First-principles data

compound  case  theory  remark  result
hydroxylated α-Al2O3(0001), with 15.3 bridging OH per nm²  reaction O-H* + W(NtBu)2(NMe2)2 → O-W(NtBu)2(NMe2)* + HNMe2 (first ligand exchange), 1.37 nm² cell  RPBE//r2SCAN+rVV10  r2SCAN+rVV10 missed its lab check on barriers; a lower path may exist  activation barrier relative to the adsorbed state 1.84 eV; relative energy of the transition state (zero = separated reactants) 2.45 eV
gaseous NiF(OH)⁻  doublet, anion of: fluoro(hydroxo)nickel  ωB97X-D3(BJ)  -  Hirshfeld partial charge on nickel -0.13 e; Hirshfeld partial charge on fluorine -0.46 e; net Hirshfeld charge of the hydroxide ligand -0.42 e; Hirshfeld spin population on the Ni atom 0.93; Hirshfeld spin population on the F atom 0.03; Hirshfeld spin on the coordinated OH group 0.04